Simulation summary

Formula & System & Functional & Remark & Result \\
\hline
wz-Al0.67Sc0.33N with a cation-site La concentration of 2.08% & unstressed, disorder represented by a single Al31Sc16LaN48 quasirandom cell & DFT-HSE06 & - & κ_⊥ (static, perpendicular to c, fixed strain) 9.67; static relative permittivity ε_r along c at constant strain 13.40 \\
NH2/NH-terminated β-Si3N4(0001) (6.0 NH2 nm⁻², 6.0 NH nm⁻²) & band of the rock of CH3 bonded to C (the lower in wavenumber of 2 such; 2 modes per cell) at the reacting site after the step N-H* + Hf(MeCp)2Me(OMe) → N-Hf(MeCp)2(OMe)* + CH4, cell area 1.5 nm² & r2SCAN+rVV10 & such values missed their lab check in r2SCAN+rVV10; the product may have lower forms & harmonic wavenumber of the lowest mode in the band 987 cm⁻¹; position of the band's highest-lying mode in the harmonic approximation 993 cm⁻¹ \\
polar orthorhombic (Pca21) HfO2 with La on 6.25% of the cation sites, Sc on 6.25% of the cation sites and compensating vacancies on 3.12% of the O sites & stress-free, one quasi-random Hf28La2Sc2O62 cell & DFT-HSE06 & not checked against measurements & calculated energy band gap (counting any defect levels) 5.06 eV \\
gas-phase reaction cyclo[C(CH3)(SiI3)CHCHCHCH] → cyclo[C(CH2)CHCHCHCH] + SiHI3 & - & RPBE//PBE0-D3(BJ) & not checked against measurements & enthalpy change for the reaction at 298 K 70.1 kJ/mol \\
H3O⁺-mediated Si–C bond hydrolysis in Si(NH2)3–CH2SiH3 (SiCN cluster model) in aqueous solution & explicit solvation by 3 further H2O, 1 mol dm⁻³ etchant, by an associative mechanism & r2SCAN-D4/SMD//B3LYP-D4 & this method missed its lab check & Gibbs energy ΔG of the post-reactive complex relative to the reactants at infinite separation (25 °C) -172.0 kJ/mol \\
2,2,6,6-tetramethyl-3,5-heptanedione (enol) adsorbed on bare W(110) & adsorbed as the whole molecule, 0.67 per square nanometre & r2SCAN+rVV10 & - & Bader net charge on the adsorbed molecule or its fragments -1.42 e; adsorbate-induced work function change -1.09 eV \\
process TiF2(g) + e⁻ → TiF(g) + F⁺(g) + 2e⁻ & - & PBE0-D3(BJ)//ωB97X-D3(BJ) & not checked against measurements & thermochemical threshold E_th(0 K) 23.69 eV \\
rutile stannic oxide & substitutional rhodium on the tin site, charge -1, atom: Sn with 6 O at 2.04 to 2.09 Å, 3.2 Å from the defect & HSE06 ΔSCF on r2SCAN geometries & such values missed their lab check, which had only other elements & ΔE_B(Sn 3d) relative to the perfect crystal -0.55 eV \\